Relaxed structures from a DFT study of these cases:
- Sn on Ga's site with added H near the interface of amorphous SiO2 on β-Ga2O3(-201)
- Sn on Ga's site near the interface of amorphous SiO2 on β-Ga2O3(-201)

They can include metastable forms and reference structures, such as a clean host or a free molecule. Learned potentials proposed many of the starting structures, and made any amorphous part.

A periodic cell (Ga59HO156Si33Sn, charge +2), relaxed in r2SCAN:
250
Lattice="10.5862 0 0 0.3246 10.5813 0 0 0 27.0751" pbc="T T T"
Ga 4.108 6.825 0.294
Ga 8.007 0.598 0.363
Ga 10.281 2.894 0.618
Ga 1.772 4.768 0.679
O 9.791 1.115 0.846
O 3.522 5.169 0.881
O 5.83 7.169 0.902
O 8.066 9.399 0.897
O 8.983 6.537 1.054
O 2.075 0.345 1.225
O 1.429 3.046 1.154
Ga 6.39 8.838 1.276
O 10.773 8.89 1.263
O 6.97 1.636 1.432
O 3.05 7.998 1.383
O 4.133 2.388 1.484
O 6.315 4.481 1.472
O 5.155 10.113 1.513
O 9.101 3.849 1.596
O 0.855 5.967 1.71
Ga 4.575 4.094 2.218
Ga 0.164 0.088 2.267
Ga 5.334 1.215 2.325
Ga 7.464 3.239 2.302
Ga 6.604 6.113 2.328
Ga 9.049 8.459 2.261
Ga 2.49 2.099 2.405
Ga 1.489 7.553 2.412
Ga 3.535 9.615 2.385
Ga 9.716 5.456 2.526
O 7.212 7.999 2.972
O 0.808 1.515 3.338
O 1.719 9.316 3.323
O 9.541 10.053 3.273
O 3.008 3.668 3.435
O 5.109 5.68 3.411
O 10.054 7.288 3.419
O 3.506 0.744 3.453
O 5.805 2.877 3.465
O 7.98 5.32 3.46
O 6.364 0.12 3.662
O 8.533 2.3 3.699
O 4.529 8.561 3.687
O 10.717 4.4 3.782
O 2.313 6.553 3.81
Ga 8.046 0.609 4.153
Ga 10.248 2.684 4.193
Ga 1.86 4.822 4.22
Ga 4.049 6.883 4.229
Ga 6.203 9.048 4.226
Ga 1.553 9.424 5.197
Ga 3.428 0.943 5.28
Ga 5.622 3.069 5.258
Ga 7.813 5.203 5.285
Ga 9.965 7.308 5.269
O 5.096 1.413 5.907
O 7.286 3.564 5.93
O 1.039 7.786 5.885
O 3.214 9.858 5.86
O 0.078 0.03 6.028
O 9.474 5.664 5.953
O 8.764 8.491 6.024
O 7.905 0.712 6.058
O 2.281 2.135 6.094
O 10.117 2.807 6.088
O 4.476 4.233 6.112
O 1.715 4.914 6.108
O 6.634 6.384 6.072
O 3.876 7.024 6.094
O 6.037 9.151 6.071
Ga 2.115 6.667 7.048
Ga 4.253 8.802 7.049
Ga 9.421 10.035 7.023
Ga 6.118 0.356 7.097
Ga 0.728 1.547 7.078
Ga 8.334 2.438 7.067
Ga 2.926 3.647 7.108
Ga 10.549 4.529 7.092
Ga 5.082 5.774 7.071
Ga 7.237 7.917 7.083
O 9.524 1.211 8.1
O 3.32 5.419 8.12
O 5.463 7.54 8.067
O 2.735 8.185 8.13
O 7.635 9.678 8.068
O 6.804 1.866 8.214
O 1.135 3.312 8.166
O 8.985 3.927 8.198
O 0.59 6.06 8.156
O 4.895 10.317 8.152
O 10.426 8.962 8.283
O 1.724 0.495 8.352
O 3.932 2.608 8.418
O 6.049 4.774 8.448
O 8.24 6.842 8.398
Ga 9.982 7.268 8.789
Ga 1.547 9.387 8.841
Ga 7.79 5.12 8.861
Ga 3.409 0.926 8.99
Ga 5.612 3.055 8.983
Ga 5.177 7.856 9.824
Ga 9.359 1.362 9.931
Ga 3.047 5.547 9.912
Ga 7.411 9.932 9.889
Ga 0.976 3.425 10.023
O 6.887 8.218 10.41
O 9.128 10.281 10.431
O 0.406 1.803 10.62
O 2.638 3.92 10.635
O 4.679 6.179 10.663
O 2.007 6.816 10.736
O 9.849 7.325 10.686
O 4.119 9 10.694
O 1.312 9.461 10.693
O 5.944 0.409 10.81
O 3.144 1.175 10.818
O 7.684 5.145 10.792
O 5.611 3.254 10.868
O 10.388 4.596 10.944
O 8.318 2.292 11.305
H 4.324 6.568 11.544
Sn 7.978 7.048 11.575
Ga 10.242 9.241 11.602
Ga 0.558 6.173 11.718
Ga 2.629 8.429 11.758
Ga 1.496 0.739 11.927
Ga 6.43 1.814 11.991
Ga 3.541 2.82 12.035
Ga 8.852 4.075 11.972
Ga 5.811 4.759 12.007
Ga 4.644 10.487 11.983
O 8.681 8.711 12.509
O 6.323 6.443 12.638
O 10.396 0.183 12.671
O 2.93 10.019 12.735
O 4.768 1.604 12.818
O 0.723 7.87 12.836
O 4.184 4.436 12.902
O 3.72 7.21 12.855
Ga 9.139 1.405 13.015
O 1.94 2.323 12.958
O 1.46 5.158 13.033
O 8.979 5.935 13.014
O 6.973 3.708 13.236
O 5.726 9.371 13.164
O 7.476 0.758 13.367
O 9.708 3.107 13.384
Ga 7.485 9.545 13.618
Ga 3.097 5.716 13.726
Ga 5.39 7.667 13.748
Ga 0.87 3.551 13.787
Si 8.446 6.56 14.512
O 7.386 7.82 14.514
Si 0.589 7.901 14.481
Si 6.988 3.864 14.912
O 1.706 6.852 15.039
O 0.893 9.394 14.951
O 9.807 7.245 15.078
O 7.809 5.251 15.234
O 4.725 7.261 15.363
O 7.659 2.531 15.533
O 5.495 3.987 15.55
O 0.723 4.228 15.475
O 9.251 0.385 15.593
O 3.141 5.152 15.7
Si 1.503 5.514 16.004
Si 0.483 10.444 16.114
O 1.125 1.156 16.301
Si 8.099 1.24 16.411
O 3.214 2.773 16.415
Si 4.167 4.066 16.462
Si 4.788 8.028 16.762
O 3.843 9.364 16.845
O 6.847 0.313 16.859
O 6.329 8.468 17.092
Si 2.099 2.006 17.316
O 0.933 6.01 17.389
O 0.491 9.542 17.438
O 8.903 1.696 17.718
O 4.447 4.537 17.981
O 4.204 7.098 17.962
Si 6.724 9.761 17.985
O 3.004 1.057 18.227
O 8.098 4.135 18.159
O 1.28 2.975 18.324
Si 3.776 10.107 18.306
O 9.108 6.432 18.689
Si 4.843 5.896 18.828
O 6.444 6.112 18.768
Si 10.726 6.294 18.789
O 5.34 10.102 18.808
Si 8.438 2.723 18.867
Si 0.959 9.221 18.964
O 7.971 9.492 18.986
Si 7.873 5.455 19.085
O 2.551 9.444 19.157
O 0.706 7.679 19.338
O 7.052 2.201 19.528
Si 0.607 3.452 19.741
O 0.513 5.065 19.743
O 10.504 10.126 19.825
O 9.702 2.827 19.861
O 4.284 5.923 20.338
Si 8.96 9.789 20.258
O 7.859 4.965 20.621
Si 6.89 1.565 21.026
O 8.025 0.433 21.087
O 1.416 3.056 21.053
O 5.417 0.935 21.215
O 9.081 8.55 21.293
O 3.268 10.323 21.719
Si 7.269 4.353 22.012
Si 4.366 5.606 21.952
O 7.295 2.734 22.059
Si 4.111 0.832 22.166
O 5.707 4.73 22.161
O 3.517 2.311 22.278
O 3 4.818 22.344
Si 2.311 3.356 22.367
O 0.861 8.814 22.53
Si 9.802 8.665 22.753
Si 2.139 9.8 22.825
O 4.501 6.894 22.93
O 8.246 4.927 23.152
O 1.166 0.599 23.335
O 9.247 10.016 23.479
O 9.304 7.354 23.567
O 4.615 0.448 23.651
O 1.405 3.13 23.721
O 3.055 9.201 24.012
Si 8.254 6.225 24.117
O 6.719 6.647 24.257
Si 0.874 1.752 24.401
Si 5.201 7.165 24.401
Si 4.396 9.895 24.646
O 9.879 1.621 24.741
O 5.485 8.735 24.758
Si 8.969 0.247 24.874
O 8.716 5.796 25.593
O 4.26 6.604 25.579
O 7.65 0.708 25.658
O 1.604 1.471 25.844
O 9.921 9.706 25.894
O 4.056 10.545 26.095
O 0.24 7.231 26.308
O 1.803 9.394 26.333
Si 2.236 0.205 26.654
O 10.718 4.634 26.709
Si 9.787 6.042 26.746
Si 0.37 8.788 26.676

A periodic cell (Ga59HO156Si33Sn, charge +2), relaxed in r2SCAN:
250
Lattice="10.5862 0 0 0.3246 10.5813 0 0 0 27.0751" pbc="T T T"
Ga 4.108 6.816 0.294
Ga 8.005 0.588 0.361
Ga 10.279 2.885 0.618
Ga 1.772 4.758 0.68
O 9.789 1.106 0.842
O 3.521 5.16 0.88
O 5.83 7.161 0.902
O 8.065 9.39 0.897
O 8.984 6.53 1.052
O 2.074 0.335 1.222
O 1.428 3.037 1.151
Ga 6.388 8.829 1.28
O 10.773 8.882 1.261
O 6.968 1.627 1.429
O 3.049 7.991 1.38
O 4.131 2.379 1.482
O 6.313 4.474 1.471
O 5.153 10.104 1.51
O 9.1 3.843 1.594
O 0.855 5.96 1.708
Ga 4.573 4.085 2.219
Ga 0.164 0.078 2.264
Ga 5.332 1.206 2.325
Ga 7.462 3.231 2.299
Ga 6.601 6.105 2.33
Ga 9.049 8.449 2.26
Ga 2.488 2.09 2.405
Ga 1.491 7.543 2.412
Ga 3.535 9.605 2.386
Ga 9.715 5.45 2.526
O 7.211 7.991 2.973
O 0.806 1.507 3.333
O 1.721 9.306 3.322
O 9.541 10.045 3.269
O 3.006 3.661 3.432
O 5.107 5.671 3.413
O 10.055 7.28 3.418
O 3.503 0.734 3.453
O 5.803 2.868 3.462
O 7.979 5.314 3.459
O 6.362 0.109 3.659
O 8.532 2.292 3.692
O 4.53 8.55 3.687
O 10.717 4.393 3.779
O 2.316 6.545 3.81
Ga 8.044 0.601 4.145
Ga 10.246 2.678 4.185
Ga 1.861 4.815 4.221
Ga 4.051 6.874 4.239
Ga 6.202 9.037 4.231
Ga 1.562 9.409 5.197
Ga 3.429 0.931 5.282
Ga 5.619 3.066 5.256
Ga 7.809 5.199 5.284
Ga 9.965 7.3 5.27
O 5.098 1.408 5.903
O 7.288 3.553 5.921
O 1.04 7.775 5.889
O 3.219 9.846 5.867
O 0.083 0.017 6.025
O 7.906 0.703 6.049
O 9.471 5.656 5.952
O 8.758 8.48 6.02
O 2.284 2.132 6.087
O 10.118 2.8 6.08
O 4.473 4.231 6.106
O 1.714 4.908 6.108
O 6.631 6.379 6.07
O 3.877 7.018 6.103
O 6.035 9.144 6.075
Ga 9.416 10.028 7.007
Ga 6.115 0.346 7.093
Ga 0.728 1.545 7.063
Ga 8.334 2.43 7.059
Ga 2.926 3.646 7.107
Ga 10.551 4.523 7.089
Ga 5.08 5.769 7.078
Ga 2.118 6.655 7.062
Ga 7.23 7.91 7.088
Ga 4.257 8.793 7.076
O 9.527 1.201 8.088
O 3.319 5.408 8.128
O 5.466 7.531 8.084
O 2.726 8.183 8.129
O 7.632 9.67 8.067
O 4.894 10.323 8.149
O 6.811 1.847 8.21
O 1.137 3.308 8.163
O 8.993 3.913 8.196
O 0.585 6.054 8.154
O 1.721 0.503 8.343
O 10.41 8.96 8.274
O 3.93 2.605 8.415
O 6.072 4.74 8.409
O 8.24 6.834 8.399
Ga 7.797 5.109 8.848
Ga 9.981 7.263 8.781
Ga 1.533 9.394 8.795
Ga 3.407 0.925 8.984
Ga 5.618 3.037 8.97
Ga 9.37 1.357 9.915
Ga 3.151 5.516 9.949
Ga 5.218 7.725 9.883
Ga 7.403 9.927 9.886
Ga 0.986 3.426 10.018
O 6.918 8.207 10.424
O 9.125 10.281 10.436
O 0.414 1.801 10.619
O 2.649 3.898 10.649
O 4.773 6.071 10.646
O 9.881 7.325 10.683
O 4.175 8.938 10.711
O 1.31 9.459 10.653
O 5.96 0.397 10.842
O 3.155 1.145 10.817
O 7.687 5.147 10.782
O 2.07 6.792 10.758
O 5.606 3.234 10.853
O 10.399 4.593 10.951
O 8.333 2.292 11.285
Sn 8.015 7.04 11.574
Ga 10.252 9.237 11.584
Ga 0.598 6.155 11.71
Ga 2.616 8.45 11.671
Ga 1.516 0.737 11.921
Ga 5.763 4.834 11.878
Ga 6.43 1.843 12.007
Ga 3.557 2.806 12.039
Ga 8.841 4.074 11.974
H 4.162 6.742 12.043
Ga 4.675 10.456 11.982
O 8.72 8.694 12.532
O 10.419 0.17 12.66
O 6.372 6.44 12.669
O 2.941 9.982 12.713
O 4.769 1.583 12.826
O 0.76 7.853 12.825
O 4.21 4.426 12.909
O 3.777 7.169 12.868
Ga 9.16 1.406 12.956
O 1.955 2.306 12.967
O 1.488 5.142 13.041
O 9.01 5.918 13.007
O 6.973 3.693 13.197
O 5.759 9.356 13.207
O 7.503 0.769 13.356
O 9.716 3.099 13.376
Ga 7.527 9.565 13.607
Ga 0.874 3.536 13.781
Ga 3.119 5.648 13.783
Ga 5.544 7.649 13.839
Si 8.481 6.526 14.508
O 7.439 7.812 14.546
Si 0.621 7.878 14.467
Si 6.987 3.837 14.87
O 0.901 9.372 14.949
O 1.749 6.834 15.03
O 9.851 7.198 15.07
O 7.816 5.222 15.21
O 4.699 7.248 15.36
O 7.652 2.508 15.516
O 5.5 3.969 15.536
O 0.733 4.218 15.472
O 9.242 0.345 15.6
O 3.15 5.123 15.725
Si 1.507 5.502 16.009
Si 0.48 10.42 16.112
O 1.117 1.139 16.294
Si 8.092 1.221 16.398
O 3.226 2.739 16.414
Si 4.185 4.026 16.468
Si 4.765 8.006 16.772
O 6.838 0.294 16.852
O 3.816 9.335 16.858
O 6.306 8.451 17.086
Si 2.093 1.986 17.309
O 0.93 6.015 17.384
O 0.503 9.519 17.437
O 8.894 1.685 17.703
O 4.468 4.499 17.986
O 4.19 7.058 17.959
Si 6.714 9.745 17.978
O 2.984 1.034 18.232
O 8.095 4.124 18.156
O 1.28 2.967 18.31
Si 3.762 10.087 18.316
O 9.103 6.421 18.684
Si 4.845 5.867 18.831
O 6.443 6.102 18.767
Si 10.72 6.283 18.788
O 5.33 10.086 18.803
Si 8.433 2.708 18.857
Si 0.953 9.204 18.969
O 7.96 9.471 18.979
Si 7.87 5.442 19.085
O 2.545 9.423 19.174
O 0.698 7.664 19.347
O 7.049 2.187 19.521
Si 0.605 3.436 19.73
O 0.508 5.048 19.732
O 9.702 2.808 19.848
O 10.491 10.113 19.816
O 4.284 5.898 20.338
Si 8.948 9.771 20.252
O 7.856 4.953 20.62
Si 6.884 1.552 21.019
O 1.416 3.042 21.042
O 8.013 0.414 21.081
O 5.409 0.928 21.207
O 9.075 8.535 21.289
O 3.264 10.311 21.716
Si 7.268 4.338 22.012
Si 4.364 5.587 21.954
O 7.297 2.719 22.052
Si 4.106 0.82 22.163
O 5.705 4.711 22.163
O 3.51 2.297 22.278
O 2.994 4.803 22.342
Si 2.304 3.342 22.362
O 0.857 8.802 22.523
Si 9.798 8.651 22.749
Si 2.135 9.787 22.823
O 4.499 6.876 22.928
O 8.245 4.912 23.151
O 1.163 0.585 23.334
O 9.242 10.002 23.475
O 4.614 0.434 23.646
O 9.302 7.34 23.562
O 1.394 3.117 23.712
O 3.053 9.187 24.007
Si 8.253 6.212 24.116
O 6.718 6.634 24.252
Si 0.869 1.739 24.398
Si 5.2 7.152 24.4
Si 4.394 9.881 24.642
O 9.874 1.606 24.737
O 5.484 8.723 24.75
Si 8.964 0.233 24.871
O 8.716 5.786 25.592
O 4.26 6.593 25.579
O 7.645 0.695 25.656
O 1.602 1.462 25.839
O 9.917 9.692 25.891
O 4.052 10.534 26.089
O 0.24 7.221 26.305
O 1.8 9.386 26.328
Si 2.234 0.196 26.651
O 10.717 4.625 26.708
Si 9.787 6.033 26.746
Si 0.369 8.778 26.674

A periodic cell (Ga59HO156Si33Sn, charge +2), relaxed in r2SCAN:
250
Lattice="10.5862 0 0 0.3246 10.5813 0 0 0 27.0751" pbc="T T T"
Ga 4.105 6.824 0.287
Ga 8.007 0.593 0.361
Ga 10.275 2.889 0.619
Ga 1.767 4.763 0.679
O 9.789 1.11 0.85
O 3.518 5.166 0.872
O 5.827 7.164 0.9
O 8.065 9.395 0.897
O 1.425 3.04 1.148
O 8.983 6.537 1.061
O 2.076 0.336 1.227
Ga 6.388 8.832 1.27
O 10.773 8.883 1.269
O 6.966 1.63 1.428
O 3.048 7.992 1.385
O 4.129 2.381 1.479
O 6.311 4.478 1.468
O 5.154 10.105 1.522
O 9.096 3.847 1.596
O 0.853 5.958 1.719
Ga 4.57 4.09 2.211
Ga 0.16 0.08 2.27
Ga 5.331 1.211 2.324
Ga 7.459 3.234 2.299
Ga 6.598 6.109 2.329
Ga 9.047 8.448 2.26
Ga 2.485 2.092 2.4
Ga 1.49 7.545 2.416
Ga 3.531 9.608 2.389
Ga 9.711 5.45 2.531
O 7.208 7.993 2.971
O 0.804 1.51 3.337
O 1.716 9.308 3.329
O 9.538 10.042 3.276
O 3 3.665 3.426
O 5.104 5.675 3.411
O 10.049 7.28 3.428
O 3.499 0.74 3.454
O 5.799 2.874 3.457
O 7.973 5.313 3.463
O 6.36 0.119 3.664
O 8.532 2.291 3.692
O 4.521 8.553 3.691
O 10.707 4.395 3.791
O 2.312 6.547 3.817
Ga 8.044 0.603 4.149
Ga 10.243 2.675 4.194
Ga 1.855 4.815 4.221
Ga 4.047 6.873 4.24
Ga 6.196 9.044 4.216
Ga 5.608 3.075 5.249
Ga 1.553 9.413 5.202
Ga 3.414 0.943 5.28
Ga 7.803 5.19 5.286
Ga 9.967 7.295 5.277
O 5.088 1.417 5.894
O 7.284 3.54 5.914
O 1.04 7.778 5.897
O 3.213 9.854 5.864
O 0.076 0.025 6.026
O 9.453 5.663 5.974
O 7.902 0.694 6.058
O 2.271 2.133 6.099
O 10.108 2.795 6.088
O 4.453 4.239 6.087
O 1.698 4.908 6.107
O 6.634 6.376 6.083
O 3.879 7.024 6.105
O 8.77 8.47 6.055
O 6.039 9.148 6.062
Ga 9.431 10.029 7.024
Ga 6.11 0.345 7.058
Ga 0.722 1.543 7.086
Ga 8.329 2.429 7.069
Ga 2.916 3.652 7.112
Ga 10.544 4.518 7.09
Ga 5.07 5.761 7.077
Ga 2.112 6.653 7.068
Ga 7.223 7.909 7.085
Ga 4.254 8.802 7.056
O 9.518 1.204 8.107
O 3.295 5.405 8.118
O 0.561 6.059 8.149
O 5.478 7.552 8.076
O 2.745 8.174 8.146
O 7.62 9.658 8.066
O 4.897 10.328 8.137
O 6.809 1.819 8.229
O 1.121 3.306 8.172
O 8.982 3.924 8.192
O 1.72 0.481 8.35
O 6.089 4.704 8.35
O 10.431 8.964 8.291
O 3.93 2.607 8.404
O 8.18 6.89 8.506
Ga 7.785 5.115 8.846
Ga 9.966 7.273 8.777
Ga 1.556 9.374 8.861
Ga 3.401 0.93 8.975
Ga 5.614 3.031 8.978
Ga 5.044 7.729 9.825
Ga 7.375 10.088 9.819
Ga 9.364 1.359 9.947
Ga 0.95 3.437 10.031
Ga 3.113 5.52 9.957
O 9.098 10.276 10.42
O 4.801 6.028 10.463
O 0.412 1.795 10.617
O 2.617 3.9 10.644
O 6.735 8.37 10.618
O 2.031 6.791 10.748
O 9.856 7.322 10.675
O 4.096 8.99 10.663
O 1.313 9.446 10.707
O 5.923 0.489 10.809
O 3.135 1.175 10.805
O 5.601 3.271 10.847
O 7.678 5.154 10.765
O 10.355 4.586 10.972
O 8.314 2.28 11.316
H 6.33 8.76 11.487
Sn 8.025 7.004 11.569
Ga 10.24 9.23 11.595
Ga 0.577 6.151 11.717
Ga 5.654 4.924 11.797
Ga 2.657 8.395 11.779
Ga 1.479 0.733 11.929
Ga 4.605 10.544 11.94
Ga 6.411 1.909 12.037
Ga 8.793 4.06 12.02
Ga 3.514 2.836 12.053
O 8.677 8.691 12.487
O 6.338 6.465 12.612
O 10.374 0.175 12.66
O 2.939 10.028 12.726
O 4.745 1.613 12.832
O 0.697 7.855 12.837
O 4.178 4.452 12.875
O 5.816 9.274 12.904
Ga 9.12 1.391 13.042
O 1.923 2.313 12.968
O 1.445 5.144 13.048
O 8.973 5.921 13.03
O 3.645 7.289 12.987
O 6.978 3.688 13.194
O 7.453 0.739 13.39
O 9.697 3.088 13.408
Ga 7.515 9.528 13.634
Ga 3.089 5.719 13.695
Ga 5.35 7.648 13.713
Ga 0.855 3.54 13.806
Si 8.422 6.566 14.518
O 7.373 7.843 14.515
Si 0.569 7.898 14.482
Si 6.968 3.859 14.865
O 0.874 9.398 14.939
O 1.67 6.858 15.06
O 9.778 7.258 15.082
O 7.769 5.256 15.215
O 4.801 7.274 15.377
O 7.647 2.542 15.524
O 5.475 3.972 15.505
O 0.723 4.221 15.491
O 9.249 0.402 15.581
O 3.141 5.17 15.679
Si 1.502 5.514 16.005
Si 0.479 10.449 16.107
O 1.124 1.159 16.296
Si 8.097 1.259 16.403
O 3.199 2.793 16.404
Si 4.164 4.078 16.435
Si 4.83 8.039 16.772
O 3.883 9.377 16.836
O 6.851 0.327 16.859
O 6.365 8.477 17.122
Si 2.096 2.016 17.309
O 0.949 5.991 17.405
O 0.488 9.548 17.431
O 8.907 1.709 17.707
O 4.462 4.55 17.952
O 4.223 7.114 17.965
Si 6.742 9.784 18
O 3.016 1.069 18.209
O 8.098 4.138 18.165
O 1.279 2.974 18.328
Si 3.793 10.121 18.295
O 9.119 6.434 18.692
Si 4.853 5.899 18.819
O 6.454 6.116 18.775
Si 10.737 6.293 18.796
O 5.352 10.124 18.814
Si 8.44 2.725 18.867
Si 0.972 9.225 18.954
O 7.991 9.524 18.998
Si 7.882 5.459 19.09
O 2.565 9.453 19.136
O 0.719 7.684 19.332
O 7.06 2.191 19.533
Si 0.607 3.453 19.744
O 0.516 5.067 19.758
O 10.529 10.133 19.827
O 9.703 2.828 19.861
O 4.287 5.911 20.327
Si 8.985 9.804 20.266
O 7.873 4.971 20.626
Si 6.91 1.563 21.035
O 8.062 0.448 21.104
O 1.412 3.052 21.058
O 5.446 0.913 21.237
O 9.098 8.557 21.294
O 3.288 10.311 21.722
Si 4.372 5.604 21.942
Si 7.278 4.357 22.013
O 7.303 2.739 22.064
Si 4.124 0.828 22.167
O 3.531 2.309 22.244
O 5.716 4.735 22.158
O 3.009 4.814 22.34
Si 2.323 3.351 22.36
O 0.875 8.805 22.533
Si 9.816 8.662 22.755
Si 2.151 9.794 22.824
O 4.503 6.894 22.919
O 8.255 4.926 23.157
O 1.175 0.595 23.325
O 9.265 10.013 23.485
O 9.31 7.353 23.568
O 4.599 0.471 23.669
O 1.432 3.12 23.723
O 3.06 9.201 24.02
Si 8.257 6.227 24.117
O 6.721 6.646 24.248
Si 0.894 1.744 24.398
Si 5.205 7.17 24.388
Si 4.402 9.895 24.649
O 9.9 1.616 24.749
O 5.499 8.741 24.732
Si 8.983 0.247 24.877
O 8.71 5.804 25.598
O 4.263 6.619 25.572
O 7.661 0.713 25.656
O 1.629 1.456 25.838
O 9.923 9.703 25.904
O 4.068 10.518 26.112
O 0.242 7.226 26.315
O 1.805 9.384 26.337
Si 2.246 0.191 26.658
O 10.711 4.632 26.712
Si 0.372 8.783 26.681
Si 9.783 6.041 26.75
